Computed values

Crystal  Symmetry  System  Method  Remark  Result
monoclinic HfO2  P21/c  N(i), net spin 0 μB at charge +1 and 1 μB at charge 0, in a metastable form at charge 0  DD-r2SCAN  depends on the cell's size  transition level above valence band (+1/0) 6.07 eV; transition level below conduction band (+1/0) 0.51 eV
3C-SiC  -  V(Si), in its lowest form at each charge  DD-r2SCAN  the same atoms are lower as another defect; the spin is unsure; not checked against measurements  transition level above valence band (+1/0) 0.10 eV; pressure coefficient of the transition level's height above the valence band (+1/0) 1 meV/GPa; pressure coefficient of the transition level's depth below the conduction band (+1/0) -3 meV/GPa